DFT results

compound & case & functional & remark & result \\
\hline
a-Si40N40O20 & substitutional S impurity at the O site (SO), mean over sites & HSE06 & this method failed its lab check in oxides; a learned potential made the glass; only 2 of 6 sites gave a value & effective Hubbard correlation energy U of the defect in the +1 charge state 0.45 eV; effective Hubbard correlation energy U of the defect in the 0 charge state 4.52 eV \\
amorphous ZnSnO3 & Y on Sn's site & HSE06 & this method failed its lab check; a learned potential made the glass & CTL standard deviation across sites, (0/-1), relative to E_VBM 0.13 eV \\